Calculated properties

Task: estimate the DFT-PBEsol result for a neutral Pt vacancy in Fe$_{3}$PtNi$_{4}$ in I4/mmm (32-atom host supercell, chemical potentials taken from the elemental phases).
Answer: defect formation enthalpy ΔH$_{f}$ 2.50 eV

Task: estimate the DFT-HSE06 result for the (100) surface of SrCaNb2O6 in I-42m (11.2 Å film).
Answer: calculated energy band gap 0.00 eV